DFT results

formula, space group, theory, result
rhombohedral K₂CaGeCl₆, R3, r2SCAN+rVV10, average volume of potassium atoms by Bader partitioning 22.8 Å^3; average volume of calcium atoms by Bader partitioning 12.9 Å^3; average volume of germanium atoms by Bader partitioning 16.1 Å^3; average volume of chlorine atoms by Bader partitioning 34.4 Å^3
monoclinic Y₅MgS₆, C2/m, r2SCAN, average volume of yttrium atoms by Bader partitioning 15.4 Å^3; average volume of magnesium atoms by Bader partitioning 5.7 Å^3; average volume of sulfur atoms by Bader partitioning 27.5 Å^3
rhombohedral CaMo₆Te₈, R3̄, r2SCAN+rVV10, average volume of calcium atoms by Bader partitioning 15.0 Å^3; average volume of molybdenum atoms by Bader partitioning 15.4 Å^3; average volume of tellurium atoms by Bader partitioning 33.2 Å^3
tetragonal NbF₄, I4/mmm, r2SCAN+rVV10, average volume of niobium atoms by Bader partitioning 10.3 Å^3; average volume of fluorine atoms by Bader partitioning 13.8 Å^3
CdTcO4Cl, C2/m, r2SCAN, average volume of cadmium atoms by Bader partitioning 15.3 Å^3; average volume of technetium atoms by Bader partitioning 11.5 Å^3; average volume of oxygen atoms by Bader partitioning 17.9 Å^3; average volume of chlorine atoms by Bader partitioning 33.8 Å^3
triclinic C₁₁H₉F₂NO₂, P1̄, r2SCAN+rVV10, average volume of carbon atoms by Bader partitioning 9.2 Å^3; average volume of hydrogen atoms by Bader partitioning 5.9 Å^3; average volume of oxygen atoms by Bader partitioning 15.8 Å^3; average volume of nitrogen atoms by Bader partitioning 12.9 Å^3; average volume of fluorine atoms by Bader partitioning 16.0 Å^3
orthorhombic Li₂AgPS₄, Pmn2₁, r2SCAN, average volume of lithium atoms by Bader partitioning 3.6 Å^3; average volume of silver atoms by Bader partitioning 22.6 Å^3; average volume of phosphorus atoms by Bader partitioning 10.4 Å^3; average volume of sulfur atoms by Bader partitioning 30.1 Å^3
triclinic Cu₃Au₆Ga₂, P1̄, r2SCAN, average volume of copper atoms by Bader partitioning 11.4 Å^3; average volume of gold atoms by Bader partitioning 18.9 Å^3; average volume of gallium atoms by Bader partitioning 12.5 Å^3